At the DFT-r2SCAN level, Au₂Ag₂La (No. 139) shows a states at Fermi level with spin-orbit coupling of 0.40 per eV per atom.
According to DFT-r2SCAN, Rh4Zn2SnGe (P4/mmm) has a states at Fermi level with spin-orbit coupling of 0.30 per eV per atom.
According to DFT-r2SCAN, CrThB₄ (No. 55) has a states at Fermi level with spin-orbit coupling of 0.22 per eV per atom.
At the DFT-r2SCAN level, Au₃WTi₄ (No. 123) shows a states at Fermi level with spin-orbit coupling of 0.86 per eV per atom.